Simulation summary

Formula & Space group & Method & Remark & Top optical phonon [cm-1] \\
\hline
AuInPdSn & P3m1 & PBEsol & without LO-TO splitting & 198 \\